Q: What does hybrid DFT (HSE06) give for the (010) surface of ZrGe [Cmcm] (10.1 Å film)?
A: The work function is 3.35 eV.

Task: estimate the LAK result for a neutral N vacancy (site 3 of 4) in YSc4GaN6 [P2/m] (24-atom cell).
Answer: calculated widest gap near the Fermi level 0.564 eV and calculated gap between filled and empty levels 0.000 eV

Task: estimate the hybrid DFT (HSE06) result for substitutional phosphorus on the oxygen site (site 4 of 4) in BaH2O7Cl2 [C2/c] (1 in every 14 substituted).
Answer: calculated widest gap near the Fermi level 2.049 eV, calculated gap between filled and empty levels 2.049 eV, net spin moment of the cell 1 μB and largest spin moment on one atom 0.414 μB

Task: estimate the hybrid DFT (HSE06) result for a (10-10)-oriented K2HfH6 surface [P-62m] (film 16.3 angstroms in thickness).
Answer: surface energy 0.40 J/m2

Q: What does hybrid DFT (HSE06) give for substitutional lanthanum on the yttrium site (13-fold site) in Y4Rh3Au [P4/mmm] (1 in every 16 substituted)?
A: The density of states within about 0.4 eV of the Fermi level is 0.456 states/eV per atom.

Q: What does DFT (LDA) give for Sc6IrO12 [R-3]?
A: The largest spin moment on one atom is 1.099 μB.

Task: estimate the DFT (PBEsol) result for W substituting for Nb in Ti3Ta4NbC4 [P3m1] (1 in 4).
Answer: density of states within about 0.4 eV of the Fermi level 0.643 states/eV per atom

Task: estimate the DFT (r2SCAN) result for substitutional gold on the yttrium site (site 2 of 4) in Ba3Y4O9 [R3] (1 in every 8 substituted) (remark: doubtful: the cell's symmetry or starting geometry may have kept it from a lower structure).
Answer: net spin moment of the cell 2 μB and largest spin moment on one atom 0.736 μB

Q: What does SevenNet-0 (machine-learned potential) give for Ti3W5O16 [P1] (remark: doubtful: it relaxed to a cell whose proportions differ from the given one's by over 8%)?
A: The volume is 11.0 Å³/atom.

Q: What does DFT (PBEsol) give for a neutral vacancy on the manganese sublattice (8-fold site) in Ti2WMn3 [P4/mmm] (24-atom cell, chemical potentials of the pure elements)?
A: The formation energy is 2.21 eV.

Task: estimate the DFT (r2SCAN) result for CdSn3Te4 [P4/mmm].
Answer: lattice constant a 4.456 Å and lattice constant c 12.56 Å

Q: What does r2SCAN+SOC give for substitutional molybdenum on the niobium site in Ta2NbCN2 [P3m1] (1 in every 4 substituted)?
A: The density of states within about 0.4 eV of the Fermi level is 0.364 states/eV per atom.

Q: What does PET-MAD-S 1.6 (machine-learned potential) give for SnPtGe [F-43m]?
A: The formation energy is -0.35 eV/atom.

Task: estimate the hybrid DFT (HSE06) result for a (100)-oriented PtAgCu2 surface [I4/mmm] (film 4.0 angstroms in thickness) (remark: doubtful: it includes the strain energy of another functional's geometry).
Answer: surface energy 1.27 J/m2

Q: What does DFT (PBEsol) give for substitutional scandium on the zirconium site in ZrFe2 [I41/amd] (-1.5% biaxial strain in the (001) plane, 1/8 doping)?
A: The lattice constant a is 4.818 Å, the lattice constant c is 7.016 Å, the mean distance from the doped site to its 16 nearest neighbours is 2.878 Å and the change in volume per atom is -0.257 %.

Task: estimate the DFT (PBEsol) result for a neutral vacancy on the gallium sublattice (4-fold site) in VGa2O4 [Imma] (28-atom cell, chemical potentials of the pure elements) (remark: doubtful: this method may have relaxed the cell to another structure than the given one).
Answer: formation energy -0.06 eV

Q: What does DFT (r2SCAN) give for NbAgGe2 [P4/nmm]?
A: The density of states within about 0.4 eV of the Fermi level is 0.299 states/eV per atom.

Task: estimate the optB88-vdW result for a neutral indium antisite on the aluminum site in Ba2In7Al [P-4m2] (40-atom cell, chemical potentials of the pure elements) (remark: doubtful: it includes the strain energy of another functional's geometry).
Answer: formation energy -0.14 eV

Task: estimate the hybrid DFT (HSE06) result for a neutral native silver interstitial in Y3AgIn3Ge2 [P31m] (periodic cell with 27 atoms).
Answer: density of states within about 0.4 eV of the Fermi level 0.355 states/eV per atom

Task: estimate the PBEsol+DMFT result for Mn2RhGa [F-43m] (remark: not the ground state).
Answer: largest lasting moment of a d shell in the paramagnet 3.471 μB and largest instantaneous moment of a d shell 3.657 μB

Task: estimate the DFT (r2SCAN) result for a neutral niobium antisite on the tantalum site in TaNb7 [I4/mmm] (periodic cell with 32 atoms).
Answer: mean outward shift of the defect site's first shell of neighbours -0.006 Å and largest shift of a host atom 0.022 Å

Task: estimate the PET-OMAD-S (machine-learned potential) result for V5B2C [I4/mcm].
Answer: shear modulus (Hill average) 183.2 GPa, Young's modulus (Hill average) 444.2 GPa, elastic constant C11 546.8 GPa, elastic constant C12 91.43 GPa, elastic constant C13 150.2 GPa and elastic constant C33 441.2 GPa

Q: What does r2SCAN+rVV10 give for Sn substituting for Sb in SrPdSb [P63/mmc] (1 in 8)?
A: The density of states within about 0.4 eV of the Fermi level is 0.627 states/eV per atom.

Task: estimate the DFT (r2SCAN) result for PtPdIn [C2/m].
Answer: density of states within about 0.2 eV of the Fermi level 0.303 states/eV per atom

Q: What does DFT (PBEsol) give for ZrTi2N3 [P-3m1]?
A: The density of states within about 0.4 eV of the Fermi level is 0.373 states/eV per atom.

Task: estimate the DFT (PBEsol) result for Ta substituting for Y in YIr2Si2 [Cmme] (1 in 6).
Answer: density of states within about 0.4 eV of the Fermi level 0.448 states/eV per atom

Task: estimate the DFT (r2SCAN) result for HgCd3Te4 [Cm].
Answer: electron effective mass 0.05 m_e

Task: estimate the DFT (r2SCAN) result for a (100)-oriented ScCuSSe surface [C2/m] (film 12.4 angstroms in thickness).
Answer: electron affinity 3.95 eV

Task: estimate the DFT (LDA) result for a (010)-oriented Cd2HgTe3 surface [Imm2] (film 13.8 angstroms in thickness) (remark: doubtful: it includes the strain energy of another functional's geometry).
Answer: surface energy 0.33 J/m2

Task: estimate the r2SCAN+SOC result for the (110) surface of CaMgAuIn [C2/m] (8.2 Å film).
Answer: surface energy 0.99 J/m2

Task: estimate the DFT (LDA) result for a neutral native gallium interstitial in SrPd2ZnGa [I-4m2] (25-atom cell, chemical potentials of the pure elements) (remark: doubtful: it includes the strain energy of another functional's geometry).
Answer: formation energy 0.14 eV

Task: estimate the SOGGA result for a (10-10)-oriented Sr2CaAg3 surface [P-3m1] (film 13.9 angstroms in thickness) (remark: doubtful: it includes the strain energy of another functional's geometry).
Answer: surface energy 0.69 J/m2